Simulation summary

In experiments on SrS (Fm-3m), the zone-centre TO phonon is 194 cm⁻¹ (NaCl type).
Task: estimate the revTPSS result for rock-salt SrS (Fm-3m).
Answer: zone-center transverse-optic mode frequency ωTO 183 cm^-1

Task: estimate the PBE+D3 result for delafossite LaCuO2 (R-3m, No. 166) (remark: the highest polar mode's).
Answer: zone-center transverse-optic mode frequency ωTO 603 cm^-1

Experiment gives AgF (Fm-3m) a zone-centre TO phonon of 5.1 THz (NaCl structure).
Q: What does revPBE+D3 give for rock-salt silver fluoride?
A: The zone-center transverse-optic mode frequency ωTO is 178 cm^-1.

Task: estimate the r2SCAN+D3 result for zinc gallate spinel (remark: the highest polar mode's).
Answer: zone-center transverse-optic mode frequency ωTO 566 cm^-1

Task: estimate the DFT (LDA) result for rutile tin dioxide (P42/mnm, No. 136) (remark: the highest polar mode's).
Answer: zone-center transverse-optic mode frequency ωTO 597 cm^-1

In experiments on CdF2 (Fm-3m), the zone-centre TO phonon is 204 cm⁻¹ (fluorite, F1u mode, infrared).
Task: estimate the OFR2 result for fluorite cadmium fluoride (Fm-3m, No. 225).
Answer: zone-center transverse-optic mode frequency ωTO 222 cm^-1

Task: estimate the PBE0 result for CrBr3 (R-3) (remark: the highest polar mode's).
Answer: zone-center transverse-optic mode frequency ωTO 313 cm^-1

Q: What does DFT-HSE06 give for geikielite (magnesium titanate) (R-3, No. 148) (remark: the highest polar mode's)?
A: The zone-center transverse-optic mode frequency ωTO is 727 cm^-1.

Task: estimate the revPBE result for double perovskite cesium sodium iron chloride (remark: the highest polar mode's).
Answer: zone-center transverse-optic mode frequency ωTO 202 cm^-1

Q: What does r2SCAN+D3 give for spinel zinc manganite (remark: the highest polar mode's)?
A: The zone-center transverse-optic mode frequency ωTO is 618 cm^-1.

When TlI (Pm-3m) is measured, the zone-centre TO phonon is 52 cm⁻¹ (CsCl type).
Q: What does DFT-r2SCAN give for CsCl-type thallium iodide (Pm-3m, No. 221)?
A: The zone-center transverse-optic mode frequency ωTO is 24.5 cm^-1.

Task: estimate the BLYP result for rutile manganese(II) fluoride (remark: the highest polar mode's).
Answer: zone-center transverse-optic mode frequency ωTO 311 cm^-1

As measured, Sn (Fd-3m) has a zone-centre TO phonon of 196 cm⁻¹ (α (diamond structure), 298 K, degenerate with LO) and a zone-centre LO phonon of 6 THz (α (diamond type)).
Q: What does PBE0 give for α-Sn (Fd-3m)?
A: The zone-center transverse-optic mode frequency ωTO is 193 cm^-1 and the longitudinal-optical (LO) phonon frequency at the Brillouin zone center is 193 cm^-1.

Task: estimate the B3LYP result for Ruddlesden-Popper strontium orthotitanate (remark: the highest polar mode's).
Answer: zone-center transverse-optic mode frequency ωTO 526 cm^-1

Experimentally, ZnSe (F-43m) has a zone-centre TO phonon of 215 cm⁻¹ (infrared absorption maximum).
Q: What does r2SCANh give for zinc-blende ZnSe (F-43m)?
A: The zone-center transverse-optic mode frequency ωTO is 205 cm^-1.

As measured, CdTe (F-43m) has a zone-centre TO phonon of 141 cm⁻¹ (zincblende, approximate, fundamental infrared lattice vibration).
Task: estimate the revPBE+D3 result for cadmium telluride.
Answer: zone-center transverse-optic mode frequency ωTO 145 cm^-1

Task: estimate the revPBE result for scheelite-type calcium molybdate (remark: the highest polar mode's).
Answer: zone-center transverse-optic mode frequency ωTO 767 cm^-1

Experimentally, AlN (P63mc) has a zone-centre TO phonon of 669 cm⁻¹ (E1).
Q: What does DFT-HSE06 give for aluminum nitride (remark: the highest polar mode's)?
A: The zone-center transverse-optic mode frequency ωTO is 679 cm^-1.

Task: estimate the revPBE result for schafarzikite (FeSb2O4) (remark: the highest polar mode's).
Answer: zone-center transverse-optic mode frequency ωTO 643 cm^-1

Q: What does revPBE+D3 give for monoclinic potassium lutetium tungstate (remark: the highest polar mode's)?
A: The zone-center transverse-optic mode frequency ωTO is 898 cm^-1.

Q: What does revPBE+D3 give for olivine-type lithium nickel phosphate (remark: D3 may have made this false; the highest polar mode's)?
A: The zone-center transverse-optic mode frequency ωTO is 1084 cm^-1.

Task: estimate the DFT-r2SCAN result for indium monotelluride-II.
Answer: zone-center transverse-optic mode frequency ωTO 81.9 cm^-1

Task: estimate the revPBE result for delafossite cuprous ferrite (R-3m, No. 166) (remark: the highest polar mode's).
Answer: zone-center transverse-optic mode frequency ωTO 559 cm^-1

As measured, PbS (Fm-3m) has a zone-centre TO phonon of 65 cm⁻¹ (cubic).
Task: estimate the r2SCAN-L result for galena (lead sulfide) (Fm-3m, No. 225).
Answer: zone-center transverse-optic mode frequency ωTO 40.4 cm^-1

Experimentally, AlAs (F-43m) has a zone-centre TO phonon of 364 cm⁻¹ (zincblende).
Q: What does vdW-DF-cx give for aluminum arsenide?
A: The zone-center transverse-optic mode frequency ωTO is 352 cm^-1.

Task: estimate the RPBE result for alpha-copper gallium oxide (remark: the highest polar mode's).
Answer: zone-center transverse-optic mode frequency ωTO 560 cm^-1

In the lab, PbTe (Fm-3m) shows a zone-centre TO phonon of 31 cm⁻¹ (NaCl structure).
Task: estimate the B3LYP result for B1 lead telluride (remark: negative for an imaginary frequency, so the structure is unstable in this method).
Answer: zone-center transverse-optic mode frequency ωTO -46.7 cm^-1

Experimentally, CaSe (Fm-3m) has a zone-centre TO phonon of 168 cm⁻¹.
Task: estimate the LAK result for rock-salt CaSe (Fm-3m).
Answer: zone-center transverse-optic mode frequency ωTO 176 cm^-1

Task: estimate the r2SCAN+D4 result for spinel zinc cobaltite (remark: the highest polar mode's).
Answer: zone-center transverse-optic mode frequency ωTO 670 cm^-1

Task: estimate the DFT (LDA) result for pyrochlore neodymium zirconate (remark: the highest polar mode's).
Answer: zone-center transverse-optic mode frequency ωTO 505 cm^-1

Q: What does vdW-DF2 give for perovskite potassium magnesium fluoride (Pm-3m, No. 221) (remark: the highest polar mode's)?
A: The zone-center transverse-optic mode frequency ωTO is 441 cm^-1.

Q: What does B3LYP give for Li3NiCoMnO6 (C2) (remark: the highest polar mode's)?
A: The zone-center transverse-optic mode frequency ωTO is 617 cm^-1.